At the transition-state theory on rev-vdW-DF2//r2SCAN+rVV10 (no better than guessing on published processes) level, the initial uptake of HfCl4 with no inhibitor on bare Cu(111) versus dried amorphous SiO2, with strained, exposed Si and 1.4 free OH per nm² (p_precursor = 10 Pa) (remark: this method missed its lab check on sticking probabilities; first steps on ideal surfaces, not a film's selectivity; one patch of a glass that a learned potential made; the limits are for a further step that takes 1 s or no time; the slab has a lower form; this approach missed its lab check on selectivity; uptake on dried SiO2 may be too high) shows a lower limit of log10 of the uptake rate on Cu(111) over that on dried SiO2 (150 °C) of -8.8, a lower limit of log10 of the uptake rate on Cu(111) over that on dried SiO2 (250 °C) of -10.1, a lower limit of log10 of the uptake rate on Cu(111) over that on dried SiO2 (350 °C) of -10.7, a upper limit of log10 of the uptake rate on Cu(111) over that on dried SiO2 (150 °C) of 0.0, a upper limit of log10 of the uptake rate on Cu(111) over that on dried SiO2 (250 °C) of 0.1 and a upper limit of log10 of the uptake rate on Cu(111) over that on dried SiO2 (350 °C) of 0.3.